DFT results

Task: estimate the DFT-r2SCAN result for UPdSb (P63mc).
Answer: formation energy -0.8 eV/atom

Q: What does DFT-PBE give for BePrSi (P63/mmc)?
A: The shear modulus is 73 GPa and the Young's modulus is 171 GPa.

Task: estimate the r2SCAN+rVV10 result for MnRb4SeCl4 (P3m1).
Answer: magnetic moment 0.0 μB/atom

Task: estimate the DFT-r2SCAN result for Rh2KAsTe (P4/nmm).
Answer: volume 23 Å³/atom